Calculated properties

Formula	Space group	Case	Theory	WF [eV]
BaCa2Au2	Cmc21	(110) facet, film 8.3 angstroms in thickness	GGA-PBEsol	2.60